Calculated properties

| Crystal | Symmetry | Theory | Long-wavelength refractive index | Optical permittivity ε_opt | Real refractive index (589 nm) | Δn(λ → ∞) | 589 nm birefringence | Abbe number Vd |
|---|---|---|---|---|---|---|---|---|
| Na2IrH5 | Pnma | r²SCAN shifted to the HSE06 gap | 2.01 | 4.02 | 2.07 | 0.045 | 0.056 | 22 |